Calculated properties

| compound | symmetry | system | theory | remark | surface formation energy [J/m²] |
|---|---|---|---|---|---|
| HgBaTe$_2$ | P2$_1$/c, no. 14 | (001) surface plane | r²SCAN+rVV10 | - | 0.35 |
| B2 RhHf | - | (110) surface plane | r2SCAN | - | 1.56 |
| AlTi$_4$C$_3$ | P6$_3$/mmc, no. 194 | (10$\bar{1}$1) surface plane | r2SCAN | - | 2.32 |
| Sr$_3$Cl$_2$F$_4$ | Amm2, no. 38 | (010) surface plane | r²SCAN+rVV10 | - | 0.57 |
| TbYSb2 | P-3m1 | (11-24) surface | r²SCAN+rVV10 | - | 1.09 |
| CaGeO$_3$ garnet | - | (001) surface plane, another termination | r2SCAN | may be polar | 1.38 |
| β-SnS | - | (010) surface plane | r²SCAN+rVV10 | - | 0.26 |
| NbN | P$\bar{6}$2m, no. 189 | (10$\bar{1}$1) surface plane | r2SCAN | - | 2.42 |
| Cd$_2$HgPt | Fm$\bar{3}$m, no. 225 | (111) surface plane | r²SCAN+rVV10 | - | 0.73 |
| Ti$_2$NdLiO$_6$ | Pmc2$_1$, no. 26 | (011) surface plane | r2SCAN | - | 1.03 |
| Sc$_2$Ba$_6$Te$_3$O$_{18}$ | Immm, no. 71 | (321) surface plane | r2SCAN | - | 1.14 |
| scheelite-type MoSrO$_4$ | - | (001) surface plane | r2SCAN | - | 0.52 |
| Nb$_{11}$TaSi$_{11}$B | Cm, no. 8 | (221) surface plane | r2SCAN | - | 1.52 |
| Rh$_2$YB$_2$ | Fddd, no. 70 | (011) surface plane | r2SCAN | - | 1.88 |
| Zr$_2$YO$_5$Cl | P2$_1$/c, no. 14 | (100) surface plane | PBEsol | - | 0.06 |
| TaCeC$_2$ | Pnma, no. 62 | (103) surface plane | r2SCAN | - | 2.00 |